crystal & symmetry & theory & result \\
\hline
La$_8$PdSn$_2$ & C2/m & DFT-r2SCAN & Fermi-level DOS projected onto La 5d orbitals (per eV per La atom) 0.95; Fermi-level DOS projected onto La 4f orbitals (per eV per La atom) 0.097; Fermi-level DOS projected onto Pd 4d orbitals (per eV per Pd atom) 0.19; Fermi-level DOS projected onto Sn 5s orbitals (per eV per Sn atom) 0.022; Fermi-level DOS projected onto Sn 5p orbitals (per eV per Sn atom) 0.19 \\
Ta6NbRu & I4/mmm & DFT-r2SCAN & Fermi-level DOS projected onto Ta 5d orbitals (per eV per Ta atom) 0.71; Fermi-level DOS projected onto Nb 4d orbitals (per eV per Nb atom) 1.13; Fermi-level DOS projected onto Ru 4d orbitals (per eV per Ru atom) 0.35 \\
TaFeRu2 & P4/mmm & DFT-r2SCAN & Fermi-level DOS projected onto Ta 5d orbitals (per eV per Ta atom) 0.22; Fermi-level DOS projected onto Fe 3d orbitals (per eV per Fe atom) 0.34; Fermi-level DOS projected onto Ru 4d orbitals (per eV per Ru atom) 0.21 \\
Ta$_2$V$_4$Au$_3$C$_3$ & C2/c & DFT-r2SCAN & Fermi-level DOS projected onto Ta 5d orbitals (per eV per Ta atom) 0.70; Fermi-level DOS projected onto V 3d orbitals (per eV per V atom) 1.21; Fermi-level DOS projected onto Au 5d orbitals (per eV per Au atom) 0.19; Fermi-level DOS projected onto C 2p orbitals (per eV per C atom) 0.071 \\
ordered Ga$_{0.75}$Al$_{0.25}$ & Imm2 & DFT-r2SCAN & Fermi-level DOS projected onto Ga 4s orbitals (per eV per Ga atom) 0.11; Fermi-level DOS projected onto Ga 4p orbitals (per eV per Ga atom) 0.26; Fermi-level DOS projected onto Al 3p orbitals (per eV per Al atom) 0.24 \\
La10Al4Ge11 & C2/m & DFT-r2SCAN & Fermi-level DOS projected onto La 5d orbitals (per eV per La atom) 0.58; Fermi-level DOS projected onto La 4f orbitals (per eV per La atom) 0.056; Fermi-level DOS projected onto Al 3p orbitals (per eV per Al atom) 0.14; Fermi-level DOS projected onto Ge 4s orbitals (per eV per Ge atom) 0.026; Fermi-level DOS projected onto Ge 4p orbitals (per eV per Ge atom) 0.23 \\
FeAuSn2 & P-3m1 & DFT-r2SCAN & Fermi-level DOS projected onto Fe 3d orbitals (per eV per Fe atom) 0.66; Fermi-level DOS projected onto Au 5d orbitals (per eV per Au atom) 0.095; Fermi-level DOS projected onto Sn 5s orbitals (per eV per Sn atom) 0.049; Fermi-level DOS projected onto Sn 5p orbitals (per eV per Sn atom) 0.32 \\
YMg$_4$Pd$_2$ & P4$_2$/mnm & DFT-r2SCAN & Fermi-level DOS projected onto Y 4d orbitals (per eV per Y atom) 1.22; Fermi-level DOS projected onto Pd 4d orbitals (per eV per Pd atom) 0.12 \\